Simulation summary

V3GeTe5Se (Fmm2), +1.5% shear strain between [010] and [001] by PBE → m_h* (harmonic average over directions) 2.308 m₀, total energy per atom referenced to zero strain 1.097 meV per atom, shear stress 1.121 GPa
Al₃InP₄ (P4̄3m), +1% equibiaxial strain in (001), other strain components zero by PBEsol → m_h* (harmonic average over directions) 0.341 m₀, total energy per atom referenced to zero strain 2.320 meV per atom, mean in-plane stress σ_∥ (positive = tensile) 1.732 GPa